According to RPBE, a single Ta adatom on Al(100) (remark: the same calculation in r2SCAN+rVV10 missed its lab check on barriers; the adatom is metastable, as it's lower once it enters or rearranges the surface) has an adatom–surface atom exchange barrier, Eex of 0.097 eV.

At the DFT (PBEsol) level, a single Co adatom on Ta(110) with Ru in a quarter of its top layer (remark: not checked against measurements; may be too low, as the atom has already sunk at this saddle; the added element's arrangement is assumed) shows an adatom–surface atom exchange barrier, Eex of 0.565 eV.

According to r²SCAN+rVV10, one adsorbed Au atom on an Mo(100) substrate (remark: this method missed its lab check on barriers; probably depends on the cell's size; the slab's magnetism may be an artefact) has an adatom–surface atom exchange barrier, Eex of 1.216 eV.